Simulation summary

CH₃CHC adsorbate on Rh(111) | rev-vdW-DF2 | minimum bond length from adsorbed-species carbon to surface rhodium: 1.97 angstrom | longest intra-adsorbate C-C bond length: 1.50 angstrom | C–H bond distance in the adsorbate: 1.10 angstrom